- Al$_{4}$Cu$_{3}$Ni (#123): r2SCAN 3d orbital population per Ni atom (occupied states) 9.0, nickel 3d band centre (filled states only, Fermi level at zero) -2.68 eV, 3d orbital population per Cu atom (occupied states) 9.7, copper 3d band centre (filled states only, Fermi level at zero) -4.61 eV, 3p orbital population per Al atom (occupied states) 2.5, aluminum 3p band centre (filled states only, Fermi level at zero) -4.89 eV
- Al$_{3}$FeTa$_{2}$ (#194): r2SCAN imaginary part of the interband dielectric function at 3 eV 17, imaginary part of the interband dielectric function at 5 eV 8.3
- CoAuAl2 (P4/mmm): r2SCAN imaginary part of the interband dielectric function at 3 eV 15, imaginary part of the interband dielectric function at 5 eV 8.2
- AsCu$_{2}$O$_{7}$P (#8): r2SCAN electron effective mass m* 6.00 m_0
- La2Ir4AgGe3 (P-4m2): r2SCAN (remark: metallic, and in good metals electrons carry most of the heat) bulk-to-shear modulus ratio 3.35, longitudinal wave speed c$_{L}$ 4.26 km/s, transverse speed of sound 1.97 km/s, mean sound velocity v$_{m}$ 2.22 km/s, Debye temp. 247 K, minimal lattice thermal conductivity (k$_{min}$) 0.64 W/(m K)
- P$_{2}$Rh$_{5}$Y$_{2}$ (#123): r2SCAN ρ × λ (worst axis) 21.9 ×10⁻¹⁶ Ω m²
- In$_{2}$PtY$_{6}$ (#189): r2SCAN N(E$_{F}$) 0.66 per eV per atom
- Nb4AuSnC2 (P-6m2): r2SCAN rigidity modulus 87.0 GPa, Young's modulus E 226 GPa, Poisson's coefficient ν 0.30, ρ 9.56 g/cm^3, K 189 GPa, universal anisotropy 0.04
- N$_{9}$Si$_{3}$Y$_{5}$ (#64): r2SCAN r2SCAN E$_{g}$ w/o SOC 2.35 eV
- AgAuGe$_{2}$La$_{2}$ (#156): r2SCAN 5d orbital population per La atom (occupied states) 2.0, lanthanum 5d band centre (filled states only, Fermi level at zero) -2.91 eV, 4f orbital population per La atom (occupied states) 0.2, lanthanum 4f band centre (filled states only, Fermi level at zero) -2.09 eV, 4d orbital population per Ag atom (occupied states) 9.7, silver 4d band centre (filled states only, Fermi level at zero) -5.62 eV
- La6Ge3N2 (I4/mmm): r2SCAN formation energy per atom -1.14 eV atom⁻¹
- Ba$_{2}$Bi (#129): r2SCAN+rVV10 valence-band hole effective mass within the ab plane 1.2 m_0, effective hole mass along the crystallographic c axis 1.6 m_0